Computed values

Within RPBE at r²SCAN's lattice, substitutional N in c-silicon (charge 0, C3v symmetry, local vibrational mode: the only one, 2-fold degenerate) is found to have a harmonic wavenumber (64-site cell, one k-point) of 626 cm-1. Within RPBE at r²SCAN's lattice, a P dopant on a Si site next to a B dopant on a Si site in α-quartz silica (space group P3$_{2}$21, No. 154) (charge 0, C1 symmetry, local vibrational mode: the 3rd highest of 6, mainly a stretch of O-P) (remark: its lab check passed, but had no case like this) is found to have a harmonic wavenumber of 1258 cm-1.